Simulation summary

Within r²SCAN, cubic Cd₃Pb (Pm3̄m) is found to have a formation energy from the elements of 0.07 eV/atom.

Within GGA-PBE, In4Sb3N (P-43m) (remark: doubtful: it includes the strain energy of another functional's geometry) is found to have a formation energy from the elements of 0.11 eV/atom.

Within GGA-PBEsol, TaZr2C2N (P3m1) is found to have a formation energy from the elements of -1.13 eV/atom.

HfPdSi (F-43m) was studied in DFT-LDA, where its formation energy from the elements equals -0.80 eV/atom.

GaAl2PN2 (Cm) was studied in GGA-PBE, where its formation energy from the elements equals -0.68 eV/atom.

Within PBE+D3(BJ), K4I3F (Pm-3m) is found to have a formation energy from the elements of -1.99 eV/atom.

Within GGA-PBEsol, tetragonal Li₂CN₂ (I4/mmm) is found to have a formation energy from the elements of -0.72 eV/atom.

Within r²SCAN, Heusler ScPd2Al (Fm-3m) (remark: doubtful: it includes the strain energy of another functional's geometry) is found to have a formation energy from the elements of -0.98 eV/atom.

Within PET-MAD-S 1.6 (machine-learned potential), CaAl2Si2-type BaCd₂As₂ (P3̄m1) is found to have a formation energy from the elements of -0.82 eV/atom.

hexagonal Zr₂RuC (P6₃/mmc) was studied in PET-OMat-S (machine-learned potential), where its formation energy from the elements equals -0.49 eV/atom.

Within SevenNet-l3i5 (machine-learned potential), trigonal TiMo₃Al₂C₂ (P3m1) is found to have a formation energy from the elements of -0.37 eV/atom.

Within revTPSS, HgZnS2 (P63mc) (remark: doubtful: it includes the strain energy of another functional's geometry) is found to have a formation energy from the elements of -0.36 eV/atom.